First-principles data

compound; symmetry; case; functional; specific surface energy [J/m²]
(0001) Mg₂SrSb₂ surface; P3̄m1; outermost layer Mg, subsurface Sb; r2SCAN+rVV10; 0.7
(111̄) InPd₂Ca₂ surface; C2/c; outermost layer In, subsurface Ca; r2SCAN; 0.9